DFT results

r²SCAN run on LaCuTeS (P21/c) finished: E_form = -1.50 eV per atom
r2SCAN linear response, Monte Carlo run on CrRh5 (Cmmm), transition: Curie finished: Curie temperature from linear-response exchange parameters = 594 K
HSE run on Li2Tl2SnTe4 (Fmm2) finished: calculated direct band gap = 1.19 eV, calculated band gap including spin-orbit coupling = 0.96 eV
r2SCAN+rVV10 run on In31IrTe16Se32 (11-1) (Cm) (remark: perhaps lowered by a distortion) finished: surface energy = 0.49 J m-2
HSE run on WMo3Se8 (P-6m2) finished: calculated band gap E_g = 1.38 eV
r²SCAN run on YZrNi2 (P21/m) finished: root mean square Fermi velocity = 3.19 10⁵ m/s, ω_p (E ∥ a) = 3.27 eV, ω_p,b = 3.56 eV, plasma frequency for light polarized along c = 2.66 eV
r²SCAN run on LuFe4B (20-21) (P6/mmm) finished: surface energy = 2.43 J m-2
r²SCAN run on Zr4C3O (Cmmm), (201) surface finished: surface energy = 1.62 J m-2
r2SCAN+rVV10 run on AgCdGaTe3 (110) (I-42d), against: TiO2 finished: semi-local DFT ionization potential (IP) = 5.19 eV, electron affinity at the semilocal level = 4.32 eV
r2SCAN+rVV10 run on La2Sn2O7 (P21/m) finished: mean atomic volume = 16.9 Å3/atom
r²SCAN run on ThFe2Co3 (Cmmm) finished: maximum local moment m_max = 2.75 Bohr magnetons, saturation magnetization = 1.18 T, absolute DOS spin polarization at E_F = 62 %, min(E_non-FM) − E_FM = 62 meV per magnetic atom
r2SCAN+rVV10 run on Y2AuTe (Cmcm) finished: formation energy of the most stable exchange antisite pair = 1.11 eV
HSE run on ZnBe2Te3 (Imm2) finished: calculated direct band gap = 2.91 eV, calculated band gap including spin-orbit coupling = 2.35 eV
r²SCAN run on Ba2Ru3O10 (C2/m) finished: mean atomic volume = 13.0 Å3/atom
the study of a defect (r2SCAN, against HSE06's band edges) run on Cu2HgSnSe2S2 (C2), interstitial Zn atom (Zn_i) finished: ΔE_f of the defect at midgap under optimal growth conditions for its formation = 1.56 eV, ΔE_f of the interstitial (E_F at mid-gap, μ of the pure element) = 0.30 eV
r2SCAN+rVV10 run on CO (110) (Pnma) finished: surface energy = 0.06 J m-2
r²SCAN run on Ca4RuO6 (R-3c), (10-10) surface finished: surface energy = 1.24 J m-2
r²SCAN run on TlBi16Mg7O48 (100) (Fmmm) finished: surface energy = 1.03 J m-2
r²SCAN run on Ca3Pd2Pb2 (Pbcm) finished: modulus of elasticity in shear = 22 GPa, elastic modulus (E) = 59 GPa
r²SCAN run on LiCuO (I4/mmm), neutral O vacancy, O-rich finished: energy of formation = 4.47 eV
r²SCAN run on ScTa3C4 (Cmmm) finished: density = 11.66 g cm⁻³, energy relative to the most stable decomposition products = -1 meV atom⁻¹, atomisation energy per atom = 8.10 eV per atom, N(E_F) = 0.26 per eV per atom
r²SCAN run on Ba2YFeO5 (P21/c) finished: density = 5.54 g cm⁻³, energy relative to the most stable decomposition products = -4 meV atom⁻¹, atomisation energy per atom = 5.90 eV per atom
r²SCAN run on LaYO2(O2) (Cm) (remark: without LO-TO splitting) finished: ω_max(Γ) = 853 1/cm
r²SCAN run on CuZnZrTe3 (10-1) (C2/m) finished: surface energy = 0.29 J m-2